Formula; Symmetry; Functional; ΔHf [eV per atom]
BiLaLi2S2Se2; P2/m; r2SCAN; -1.42